1. an extra W atom in amorphous HfO2, charge +2, Fermi level at mid-gap, mean over cells' lowest sites: r²SCAN+rVV10 on r²SCAN geometries (remark: not checked against measurements; a learned potential made the glass) insertion energy relative to bulk W 2.32 eV, formation energy with μ_W set to the energy of an isolated W atom -6.04 eV
2. palladium silicide [P-62m, hexagonal], Ru dopant on a Pd site, most favorable crystallographically distinct site: RPBE on r²SCAN geometries (remark: not checked against measurements) defect formation energy of dissolved Ru, chemical potentials fixed by bulk Ru and bulk Pd 0.73 eV
3. cobalt disilicide [Fm-3m, cubic], Cr dopant on a Co site, chemical potentials bounded by the elemental phases or spontaneous vacancy formation, competing compounds not considered: optB86b-vdW on r²SCAN geometries (remark: not checked against measurements) defect formation energy of dissolved Cr, Co-rich chemical potentials, bulk Cr reference 2.46 eV, defect formation energy of dissolved Cr, Si-rich chemical potentials, bulk Cr reference 1.12 eV
4. titanium disilicide [Cmcm, orthorhombic], C interstitial, energetically preferred site, relative to C in diamond: PBEsol on rescaled r²SCAN geometries (remark: not checked against measurements) heat of solution without zero-point correction 2.46 eV
5. niobium diboride [P6/mmm, hexagonal], Ta interstitial: PBEsol on r²SCAN geometries (remark: not checked against measurements) heat of solution of Ta from bulk tantalum 11.46 eV
6. dimolybdenum carbide [Pbcn, orthorhombic], Ta dopant on a Mo site, chemical potentials bounded by the elemental phases or spontaneous vacancy formation, competing compounds not considered: optB86b-vdW on r²SCAN geometries (remark: not checked against measurements) defect formation energy of dissolved Ta, Mo-rich chemical potentials, bulk Ta reference -0.78 eV, defect formation energy of dissolved Ta, C-rich chemical potentials, bulk Ta reference -1.06 eV
7. an extra In atom in amorphous Ni60Nb40, relaxed from the largest voids, mean over sites: RPBE on r²SCAN geometries (remark: not checked against measurements; a learned potential made the glass) insertion energy relative to bulk In 1.17 eV, solution energy at the transition state of the lowest-barrier hop (bulk In reference) 2.52 eV
8. iridium oxide [P4₂/mnm, tetragonal], bound Cl–vacancy pair, with the vacancy on the Ir site,, vacancy creation plus Cl insertion beside 4 O, HCl dissociating to supply Cl and give off H₂, removed Ir at the pure element's chemical potential: PBEsol on rescaled r²SCAN geometries (remark: not checked against measurements) heat of solution without zero-point correction 5.93 eV, ZPE-corrected solution energy (ZPE from r2SCAN) 5.93 eV